DFT results

crystal & space group & system & functional & remark & result \\
\hline
ZnIn$_4$N$_4$S & R3m & biaxially strained by +2% in the (0001) plane, cell otherwise fixed & HSE06 hybrid DFT & - & computed E$_g$^dir 0.344 eV \\
CdZn$_2$S$_3$ & I$\bar{4}$m2 & +2.25% biaxial strain parallel to (001) & SCAN & - & effective mass of electrons 0.17 m_e \\
Mn2FeSi & F-43m & - & HSE03 & not the ground state; doubtful & wavenumber of the lowest-lying optical phonon at the Brillouin zone centre (negative if imaginary) 161.2 cm^-1 \\
CsLiPtF$_6$ & P312 & - & SevenNet-0 (machine-learned potential) & - & heat of formation -2.1 eV/atom \\
BeCu$_2$ & I4/mmm & cell parameters taken from BeAu$_2$ & GGA-PBEsol & - & mean density of states in a window of roughly ±0.2 eV centred on E$_F$ 0.324 states/eV per atom; mean Fermi velocity ⟨v$_F$⟩ 8.871 10⁵ m/s; Drude plasma energy ħω_p averaged over directions 7.517 eV; bare in-plane plasma frequency ω$_p$,ab 7.489 eV; ħω_p,c 7.572 eV; direction-averaged ρλ 8.448 10⁻¹⁶ Ω m² \\
Ga$_2$SSe$_2$ & Imm2 & - & PET-OMat-S (machine-learned potential) & - & average volume per atom 25 Å³ per atom \\
BaMgPt$_2$In & F222 & - & HSE06 hybrid DFT & - & average volume per atom 24 Å³ per atom \\
BeHgZnTe$_3$ & Imm2 & - & r2SCAN meta-GGA & - & wavenumber of the lowest-lying optical phonon at the Brillouin zone centre (negative if imaginary) 28.27 cm^-1; mean phonon thermal conductivity κ$_{ph}$ at a temperature of 300 K 2.393 W/(m·K); isotopically pure lattice thermal conductivity κ$_{pure}$ at room temperature, averaged over x, y and z 2.433 W/(m·K) \\
B$_4$P$_3$Sb & Amm2 & +0.75% uniaxial strain parallel to [100] & HSE06 hybrid DFT & - & computed E$_g$^dir 1.246 eV \\
Pd$_7$Al & Fm$\bar{3}$m & - & r2SCAN meta-GGA & - & dimensionless electron–phonon coupling λ$_{el}$-ph 0.330; electron mean free path λ (300 K) 6.307 nm \\
SrCdC$_2$N$_4$ & P2/m & - & r2SCAN meta-GGA & - & highest phonon frequency at q = 0 for the cell used in the calculation 2093 cm^-1; formation energy referenced to the R$\bar{3}$m phases of CdCN$_2$ and SrCN$_2$ 22.23 meV/atom \\
CuAgBi & P6$_3$mc & - & PET-OMAD-S (machine-learned potential) & doubtful: it relaxed to a cell whose proportions differ from the given one's by over 8% & Voigt–Reuss–Hill shear modulus 4.11 GPa; VRH Young's modulus 12.00 GPa; elastic stiffness coefficient c$_{11}$ 84.11 GPa; elastic stiffness coefficient c$_{12}$ 61.49 GPa; elastic stiffness coefficient c$_{13}$ 54.48 GPa; elastic stiffness coefficient c$_{33}$ 45.96 GPa \\